Within PBE+D3(BJ), a 2D sheet of InGa₃Se₂S₂ in Pm, #6 (1L) is found to have a cleavage energy of 0.29 J/m2. Within PBE+D3(BJ), a 2D sheet of In₂GaAlSe₆ in Cm, #8 (2 monolayers) is found to have a cleavage energy of 0.30 J/m2. A 2D sheet of AgBiPCl in R3m, #160 (2 monolayers) was studied in rev-vdW-DF2, where its cleavage energy equals 1.11 J/m2. Within LDA, a sheet of W2MoS3Se3 in Cm (1 layer) is found to have a cleavage energy of 0.33 J/m2.